When BN: monolayer hexagonal BN with 1 B, 1 F and 1 O added, and 2 N removed, structure 0ec253 is calculated with PBEsol, the total energy change from the initial state is 1.90 eV.

When HgCd₂Br₄Cl₂ (#166) is calculated with r2SCAN+rVV10, the formation energy is -0.99 eV per atom.